First-principles data

DFT (r2SCAN) gives cleavage on the (110) plane of TaN in Fm-3m (cut between atomic planes 1.55 Å apart, with Ta and N outermost on both sides) (remark: in r2SCAN the structure is unstable, or nearly so, even before it's strained; r2SCAN probably overstates the clean faces' magnetism) a cohesive stress at a rigid separation of 1.05 Å of 22.5 GPa, a cohesive stress at a rigid separation of 1.4 Å of 12.5 GPa, a cohesive stress at a rigid separation of 1.9 Å of 7.35 GPa, a cohesive stress at a rigid separation of 2.6 Å of 4.52 GPa and a cohesive stress at a rigid separation of 3.6 Å of 1.17 GPa.

HSE06+rVV10 on r2SCAN+rVV10 geometries gives one Sc atom on free-standing pristine monolayer GaSe (remark: the same calculation in r2SCAN+rVV10 missed its lab check; may not be converged; a lower state that displaces an atom of the sheet isn't counted) an E<sub>sheet</sub> + E<sub>free</sub> atom − E<sub>sheet</sub>+atom at the most stable site of 2.19 eV.

rev-vdW-DF2 predicts that an AbbA-BccB-CaaC-AccA-stacked 4-layer GaS (stacking sequence read from the bottom up, capital letters denote anions) (remark: not checked against measurements) has an interlayer distance between the facing atomic planes of layers 1 and 2 from the bottom of 3.131 Å, an interlayer distance between the facing atomic planes of layers 2 and 3 from the bottom of 3.125 Å and an interlayer distance between the facing atomic planes of layers 3 and 4 from the bottom of 3.163 Å.

HSE06 + one-dimensional multiphonon theory predicts that the V<sub>Si</sub>–B<sub>C</sub> pair in 4H-SiC in P6<sub>3</sub>mc (Si at the h site, C at the k site, total moment 1 μB for q = +2 and 0 μB for q = +1, metastable geometry for q = +1) (remark: it has rearranged away from the named sites; a lower state was found; one charge is never the lowest (negative U); the same atoms are lower as another defect; other routes probably dominate; such values missed their lab check badly, and real capture can be far faster) has a direct multiphonon hole capture cross-section at 150 K, charge state +1 of 1.3e-24 cm², a direct multiphonon hole capture cross-section at 450 K, charge state +1 of 4.4e-23 cm², a direct multiphonon hole capture coefficient at 300 K for the defect in charge state +1 of 9.8e-17 cm³/s and an activation energy of the hole capture cross section near 300 K for charge state +1 of 0.08 eV.

HSE06//r2SCAN+rVV10 gives the reaction H2O(g) → O(surface) + H2(g) on Cl-terminated Ge(111) (one Cl per top Ge) with 2.4 O per nm² adsorbed (1.25 nm^2 surface supercell) (remark: r2SCAN+rVV10 missed its lab check on metals; a rebuilt layer, which a real surface needn't reach) an avg. reaction energy, zero to current coverage of 0.91 eV.

BEEF-vdW on rescaled rev-vdW-DF2 geometries predicts that one rhodium atom incorporated on the aluminum sublattice in the outermost plane of the aluminum-terminated (110) face of Al<sub>3</sub>Ti (remark: the same calculation in rev-vdW-DF2 missed its lab check on pure metals) has a substitution energy E<sub>sub</sub> (Rh on the Al site, elemental solid reference states) of -0.27 eV and an energy of segregation from the corresponding site 5.4 Å deep to this site (negative if favorable) of -0.01 eV.

r2SCAN + transition-state theory predicts that an O vacancy in amorphous In-Ga oxide (In:Ga = 1:2) (180-atom sample no. 2) (remark: a learned potential made the glass; not checked against measurements; corrected for the glass's own relaxation) has a lg(D<sub>0</sub> / cm² s⁻¹), charge state +2, Arrhenius fit over 100–400 °C of -1.0.

DFT-PBEsol gives the point defect As<sub>i</sub> in rhombohedral LaAlO<sub>3</sub> in R-3c (most stable configuration on the diffusion path) (remark: rough, as the host's stress is far from linear; depends on the cell's size; a rival form or path lies close; not checked against measurements) a relaxation volume for q = -1, E<sub>F</sub> at the VBM of 33.0 Å³ and a V<sub>rel</sub> (q = -1, E<sub>F</sub> = CBM) of 34.1 Å³.